Simulation summary

Cadmium diffusion by exchange with a vacancy in AlTi2C (space group No. 194) (on the Al sublattice, in a pair with one Al vacancy) was studied in PBEsol on r2SCAN geometries (remark: the same calculation in r2SCAN missed its lab check; diffusion in real samples may be far faster), where its activation energy of diffusion with equilibrium vacancies (against bulk Al) equals 3.74 eV. Within RPBE//r2SCAN+rVV10, the reaction AlMe2(OiPr) → AlMe(OiPr)* + Me* (dissociative adsorption) on bare TiN(100) (1.16 nm² cell) (remark: not checked against measurements) is found to have an adsorption energy before reaction (negative if bound) of -0.72 eV. Within DD-PBE0 on HSE06 geometries, the Mg_Si–P_Si complex in beta-trisilicon tetranitride (charge +1, spin 1, about C1 symmetry, nucleus: N with 2 Si at 1.74 Å and 1 Mg at 1.98 Å, with the most spin) is found to have an isotropic ¹⁴N hyperfine coupling a of 11.5 MHz, an axial ¹⁴N hyperfine coupling b (A∥ = a + 2b) of 18.1 MHz, a quadrupole coupling eQVzz/h of ¹⁴N of 5.09 MHz and a net spin on the atom (in its Voronoi cell) of 0.750 electrons. Within PBEsol ΔSCF on r2SCAN+rVV10 geometries, a C atom (in C16H40N4Ta, which has no bond to the surface; bonded to N and 3 C) of reacted Ta(NtBu)(NEt2)3 (turned into C16H40N4Ta (with H from the slab, with no bond to the surface)) on Ru(0001) surface with a monolayer of hydrogen adsorbed at fcc hollow sites (0.63 nm⁻² coverage) (remark: not checked against measurements; other products may be lower; the hole is probably overscreened in this small cell; a charge-transfer final state, so the main line may lie higher) is found to have a core-level C 1s binding-energy shift (relative to C bonded to N and 3 C in gaseous Ta(NtBu)(NEt2)3, after adding the adsorbate-free surface's work function) of 1.63 eV. An ordered monolayer of the thiol C18H38S (R-SH → RS* + H*, R = octadecyl, H* on a surface anion) on clean rutile GeO2 (110) surface was studied in BEEF-vdW on rev-vdW-DF2 geometries (remark: not checked against measurements; sensitive to the slab's thickness; a small difference, which magnifies errors; at one density or more, not every molecule is bonded to the surface; at one density or more, protons moved, so the layer isn't quite the equation's product), where its reaction energy per added molecule (on going from 3.74 to 4.20 per nm², negative if favourable) equals -2.8 eV. a 2-atom Mg cluster on monolayer MoTe2 (lowest form found, unreacted with the surface) was studied in r2SCAN+rVV10 (remark: this method missed its lab check), where its binding energy per atom against isolated adatoms (positive if bound) equals 0.19 eV, its energy to detach one atom as an isolated adatom equals 0.39 eV, its energy per atom relative to the bulk metal equals 1.28 eV and its binding energy per atom against free atoms (positive if bound) equals 0.54 eV. the reaction Ti(N(CH3)2)3(Cp)* → Ti(N(CH3)2)2(Cp)* + N(CH3)2* on Si-terminated C54-TiSi2(111) precovered with 13.2 H per nm² (1.82 nm² cell) was studied in rev-vdW-DF2 (remark: this method missed its lab check on clean surfaces' barriers; the surface itself rearranges; the layer rearranges into a lower form than its reference; counts from the reactant's rearranged layer; the top may be too high, as its layer is in a higher form than the reactant's; the search may have missed a lower arrangement of the layer; may include a further rebuilding of the surface), where its activation barrier from the adsorbed reactant equals 1.06 eV. Within TASK, N_O near the a-Al2O3/a-InGaZn4O7 interface (1.0 Å from interface 1 in a-InGaZn4O7, coordinated by 1 Al, 2 Ga and 1 Zn) (remark: one site in one model; a metastable level in HSE06; the glass itself may hold the carrier; includes a wider rearrangement of the stack; the same calculation in HSE06 missed its lab check) is found to have a transition level above valence band of amorphous InGaZn4O7 (+3/+2) of 0.46 eV, a transition level above valence band of amorphous InGaZn4O7 (+2/+1) of 0.84 eV and a transition level above valence band of amorphous InGaZn4O7 (+2/0) of 0.25 eV. Within r2SCAN+rVV10//rev-vdW-DF2, the reaction H2O2* → 2 OH* on Ir(111) precovered with 2.5 Me-amd per nm² (1.61 nm² cell, Me-amd: N,N'-dimethylacetamidinate) (remark: the same calculation in rev-vdW-DF2 missed its lab check on clean surfaces' barriers) is found to have an activation barrier from the adsorbed reactant of 0.14 eV and a reverse activation barrier from the separately adsorbed products of 2.60 eV. A Ga atom (bonded to 4 O; 3.17 Å from the defect) at interstitial H (charge -1; as a hydroxyl; nearest metals Ga at 2.3 Å, In at 2.7 Å, In at 2.8 Å, In at 3.1 Å and Ga at 3.2 Å) in amorphous phase of In-Ga-Zn-O with 2:3:1 cation stoichiometry was studied in LAK on r2SCAN geometries (remark: such values missed their lab check; a learned potential made the glass; it may ionize in a larger cell; metals trap two of the electrons, and in HSE06 such forms are almost never as stable as charge +1), where its quadrupole coupling C_Q of ⁷¹Ga equals -24.3 MHz. polar orthorhombic (Pca21) HfO2 with Al on 6.25% of the cation sites and Nb on 6.25% of the cation sites ((001) film with εxx = εyy = 0% in the film plane, one Hf28Al2Nb2O64 SQS supercell, homogeneous reversal via space group Pbcm, O atoms traversing the cation planes) was studied in HSE06 on r2SCAN+rVV10 geometries (remark: not checked against measurements), where its switching barrier equals 189.0 meV per formula unit. The B_N–H_i complex in hexagonal boron nitride (at the measured lattice, charge +1, atom: B with 1 H at 1.27 Å and 3 B at 1.59 to 1.84 Å, part of the defect) was studied in r²SCAN, where its Bader charge of B (ground state) equals -0.39 e. the gas-phase protonolysis CpNi(NO) + HCOOH → Ni(HCOO)(NO) + CpH was studied in ωB97M-V//ωB97X-D3(BJ) (remark: spin-contaminated), where its Eckart tunneling factor at the highest transition state (100 °C) equals 2.4, its Eckart tunneling factor at the highest transition state (200 °C) equals 1.7, its Eckart tunneling factor at the highest transition state (300 °C) equals 1.5 and its Eckart tunneling factor at the highest transition state (400 °C) equals 1.3. Within PW6B95-D3(BJ)//ωB97X-D3(BJ), the gas-phase ligand exchange Nb(CH3O)5 + SiH3N(CH3)2 → Nb(N(CH3)2)(CH3O)4 + SiH3OCH3 (remark: not checked against measurements) is found to have a transition-state enthalpy at 298 K (relative to the separated reactants, singlet path, step 2 of 2) of -16.1 kJ/mol. the gas-phase reaction Si(CH3)2(NH2)2 + NH3 → Si(CH3)(NH2)3 + CH4 was studied in ωB97X-D3(BJ), where its reaction entropy at 298 K and 1 bar equals -13.8 J/(mol K) and its zero-point contribution to the reaction enthalpy equals 1.2 kJ/mol. A Ga atom (bonded to 4 O; 3.85 Å from the defect) at interstitial H (charge -1; as H on metal; nearest metals Ga at 1.7 Å, Ga at 1.9 Å, In at 3.3 Å, Ga at 3.4 Å and Ga at 3.4 Å) in amorphous In-Ga mixed oxide with a molar In-to-Ga ratio of 1:2 was studied in r²SCAN (remark: not checked against measurements; a learned potential made the glass; usually not the lowest form at this charge; without the cell's charged background, about 0.2 eV higher per unit of positive charge; with the core hole its sign may differ), where its initial-state Ga 1s binding-energy shift (relative to its element's mean in the defect-free film) equals -0.07 eV and its initial-state Ga 1s binding-energy shift (relative to the same atom without the defect) equals 0.01 eV. O_i near the a-Al2O3/a-SiO2 interface (site in a-Al2O3 at 0.9 Å from interface no. 2, coordinated by 4 Al in the +2 state and by 4 Al in the -2 state) was studied in HSE06 (remark: one site in one model; the defect moves or rebonds away from this site; a charge may be bound only by the small cell; this method missed its lab check), where its isotropic O-17 hyperfine coupling of the atom with the most spin (charge state -1) equals -46.5 MHz. An O atom (in C8H19O3Ti; bonded to H and Ti, and to Ti of the surface; donating an H bond to O) of the adsorbed product of the step O-Ti(OtBu)3* + H2O → O-Ti(OH)(OtBu)2* + tBuOH (earlier: Ti(OtBu)4 binds at O-H and loses OtBu as tBuOH) on hydroxylated anatase TiO2(001) at a terminal OH coverage of 4.7 nm⁻² (0.78 nm⁻² coverage) was studied in HSE06 ΔSCF on r2SCAN+rVV10 geometries (remark: not checked against measurements; the real surface's full reconstruction is left out; the product may have lower forms), where its core-level O 1s binding-energy shift (relative to O bonded to 2 H in gaseous H2O) equals -2.90 eV. Within DD-r2SCAN, Tc on Ga's site in cubic GaAs (in its lowest form at each charge) is found to have a relaxation volume (charge 0) of -1.6 Å³, a slope of the formation energy with tensile biaxial strain in the (001) plane (charge 0) of 8 meV/% and a slope of the formation energy with tensile strain under uniaxial stress along [110] (charge 0) of 4 meV/%. Within LAK on r2SCAN geometries, an O atom (bonded to 1 In, 1 Ga and 1 Zn; 3.90 Å from the defect) at interstitial H (charge +1; as a hydroxyl; nearest metals Ga at 2.4 Å, Ga at 2.5 Å, In at 2.6 Å, Ga at 2.7 Å and In at 3.0 Å) in amorphous phase of In-Ga-Zn-O with 1:2:1 cation stoichiometry (remark: such values missed their lab check; a learned potential made the glass) is found to have a quadrupole coupling C_Q of ¹⁷O of 4.42 MHz. Within r²SCAN, polar orthorhombic (Pca21) Hf0.5Zr0.5O2 with La on 3.12% of the cation sites and P on 3.12% of the cation sites (σ = 0, Hf15Zr15LaPO64 SQS (one configuration), monodomain, direction 1 = longest axis, direction 3 = +P defined from the fluorite structure) (remark: not checked against measurements) is found to have an elastic constant C44 of 84 GPa, an elastic constant C55 of 72 GPa and an elastic constant C66 of 109 GPa. Within r2SCAN ΔSCF on r2SCAN+rVV10 geometries, a surface O atom (bonded to H and Zr, and to Mo of the adsorbate; 0.2 Å above the adsorbate-free surface's top heavy atom) beside intact adsorbed MoOCl4 on OH-terminated m-ZrO2(-111) (4.5 bridging OH nm⁻²) (0.75 nm⁻² coverage) (remark: its lab check passed, but had no case like this; a bond of the surface opens) is found to have a core-level O 1s binding energy (from the vacuum level of the adsorbate-free surface, calibrated to one measured line) of 536.41 eV, a core-level O 1s binding-energy shift (relative to the substrate's own line) of 1.75 eV, an initial-state part of the O 1s shift (relative to the substrate's own line) of 1.24 eV and a final-state (screening) part of the O 1s shift (relative to the substrate's own line) of 0.51 eV. A surface Zn atom (bonded to 3 O, and to F of the adsorbate; level with the adsorbate-free surface's top heavy atom; Zn-O 1.93 to 2.08 Å, Zn-adsorbate F 1.94 Å) beside reacted HF (split into F (on Zn) and H (on O)) on bare (10-10) facet of hexagonal wurtzite ZnO (0.75 nm⁻² coverage) was studied in PBEsol ΔSCF on r2SCAN+rVV10 geometries (remark: its lab check passed, but had no case like this; its calibration, in a metal, may not carry over; other products may be lower), where its core-level Zn 2p3/2 binding energy (from the vacuum level of the adsorbate-free surface, calibrated to one measured line) equals 1026.76 eV. Mg on Al's site next to interstitial H in theta-Al2O3 (space group C2/m) (charge -1, spin 1/2, on the Al site with 6 O at a mean 1.93 Å, about C1 symmetry, nucleus: O with 3 Al at 1.76 to 1.82 Å, 2.52 Å from the atom with the most spin) was studied in HSE06 (remark: this charge is never the stable one), where its net p spin on the atom (in its PAW sphere) equals 0.030 electrons.